According to DFT-r2SCAN, Li₅Mg₂Ag₅ (space group C2/m) has a permittivity at 633 nm (ε1) of -17 and a permittivity at 633 nm (ε2) of 5.2.